crystal & case & theory & remark & free energy of reaction (each gas at 1 bar, 25 °C) [eV] & free energy of reaction (each gas at 1 bar, 400 °C) [eV] & free energy of reaction (each gas at 1 bar, 900 °C) [eV] \\
\hline
SrTiO3 with an amorphous structure & reaction Sr-O + HCl → Sr-Cl + H-O of one molecule with one Sr-O bond, one site picked for a low TS, d(Sr–O) = 2.66 Å, CN(attacked Sr) = 7 O, CN(leaving O) = 1 Ti + 3 Sr, angles to the bond at O = 81°, 107°, 136° & r²SCAN+rVV10 & this method missed its lab check on reaction energies; a learned potential made the glass; other bonds change too; the search is unsure in glasses with a metal; the molecule falls apart with no barrier & -1.41 & -0.82 & -0.06 \\
amorphous Zn2SiO4 & reaction Si-O + HCl → Si-Cl + H-O of one molecule with one Si-O bond, at one 1.63 Å bond picked as typical, with the attacked Si bonded to 4 O, and the leaving O to 1 Si and 2 Zn at angles of 122° and 129° to the bond & r²SCAN+rVV10 & this method missed its lab check on reaction energies; a learned potential made the glass; other bonds change too; the search is unsure in glasses with a metal; the molecule falls apart with no barrier & 2.12 & 2.72 & 3.50 \\